Simulation summary

monoclinic HfO2 (P21/c), Ba on Hf's site next to Ba on Hf's site, charge 0, on the O site with 3 Hf at 2.04 to 2.14 Å, atom: Ba with 10 O at 2.34 to 3.25 Å, part of the defect by HSE06 ΔSCF on r²SCAN geometries (remark: such values missed their lab check, which had only other elements) => Ba 3d binding energy minus that of barium substituting for hafnium in charge state -2 2.09 eV